r²SCAN predicts that Y2Ni9B [P6/mmm, hexagonal] (elements: metals) has an energy of the cheapest swap of two unlike atoms of 1.76 eV.
r²SCAN gives Hf5Si4 [P4_12_12, tetragonal] an energy of the cheapest swap of two unlike atoms of 3.71 eV.
r²SCAN predicts that KZnAs [P6_3/mmc, hexagonal] (elements: metals) has an energy of the cheapest swap of two unlike atoms of 2.71 eV.
r²SCAN predicts that MnIrSi [Pnma, orthorhombic] (elements: metals) has an energy of the cheapest swap of two unlike atoms of 1.72 eV.
r²SCAN predicts that HfPdGe [F-43m, cubic] (elements: metals) (remark: another defect is cheaper) has an energy of the cheapest swap of two unlike atoms of 3.93 eV.
r²SCAN gives MnFe [Pmma] an energy of the cheapest swap of two unlike atoms of 0.35 eV.
r²SCAN gives Zr6Ni7Sn6 [P-4m2, tetragonal] (remark: another defect is cheaper) an energy of the cheapest swap of two unlike atoms of 3.18 eV.
r²SCAN predicts that In4B9N13 [P-6m2, hexagonal] (elements: metals) has an energy of the cheapest swap of two unlike atoms of 4.62 eV.